Crystal & Symmetry & System & Method & Remark & E_surf [J/m^2] \\
\hline
(21-31)-oriented rhombohedral lanthanum molybdenum sulfide LaMo6S8 surface & R-3 & - & r2SCAN & perhaps lowered by a distortion & 0.75 \\
(0001)-oriented hexagonal neodymium nickel phosphide Nd2Ni12P7 surface & P-6 & nonmagnetic calculation & r2SCAN & - & 1.46 \\
(230)-oriented orthorhombic AsGaMg2N4 surface & Pmn21 & - & r2SCAN & - & 1.52 \\
(110)-oriented cubic intermetallic NdMg2Ag surface & Fm-3m & - & r2SCAN & - & 0.90 \\
Zr3As & P42/n & (231) surface & r2SCAN & - & 1.78 \\
(10-10)-oriented hexagonal Hf3N2Si surface & P63/mmc & - & r2SCAN & - & 1.73 \\
Ag3AuS2 & R-3m & (13-41) surface & r2SCAN & - & 0.25 \\
(010)-oriented monoclinic AgAsIn2Se2 surface & Cc & - & r2SCAN & - & 0.45 \\
(10-2)-oriented triclinic copper cadmium antimonide CuCd8Sb15 surface & P1 & - & r2SCAN+rVV10 & may be polar & 0.47 \\
(111)-oriented cubic scandium magnesium carbide Sc6Mg2C surface & Fm-3m & - & r2SCAN & - & 1.13 \\
(110)-oriented CsCl-type ZnZr surface & - & - & LDA & - & 2.00 \\
BaPd3Au2 & Cmmm & (111) surface & r2SCAN & - & 1.18 \\
(11-20)-oriented hexagonal intermetallic Ag5Ga surface & P-62m & - & r2SCAN+rVV10 & - & 1.14 \\
(20-21)-oriented hexagonal intermetallic SrPt3Cu2 surface & P6/mmm & - & r2SCAN & - & 1.53 \\
HoMo6Se8 & R-3 & (21-31) surface & r2SCAN & perhaps lowered by a distortion & 0.50 \\
LaMg2Ni9 & R-3m & (10-11) surface & r2SCAN & - & 1.76 \\